First-principles data

At the GGA-PBE level, the cubic YRuBi (110) surface (No. 216) (7.1 Å thick layer) shows a surface energy σ of 0.88 J/m².
According to GGA-PBEsol, the monoclinic W5Mo2 (110) surface (No. 12) (4.3 Å thick layer) has a surface energy σ of 3.56 J/m².
At the r²SCAN level, the (100) surface of Pd2Ni3 (C2/m) (11.2 Å film) shows a total magnetic moment per atom of 0.63 μB per atom.
At the MS2 level, Al substituting for Pb in a sheet of PbO (25% Al) (remark: doubtful) shows an electron affinity χ of 2.14 eV.
At the GGA-PBEsol level, the (0001) surface of HfC (P63/mmc) (4.6 Å film) shows an electron affinity χ of 3.13 eV.
According to LDA, the neutral tellurium self-interstitial in trigonal ordered HfSSe0.5Te0.5 (No. 156) (24-site supercell) has a near-Fermi-level density of states (DOS, window half-width ≈ 0.4 eV) of 0.176 states/eV per atom.
According to r²SCAN, a neutral titanium antisite on the niobium site in orthorhombic TiNb (No. 65) (32-site supercell) has a near-Fermi-level density of states (DOS, window half-width ≈ 0.4 eV) of 1.593 states/eV per atom.
At the r2SCAN+rVV10 level, a sheet of Hf3ZrS5Se3 (Pm) (1 layer) shows an electron affinity χ of 5.18 eV.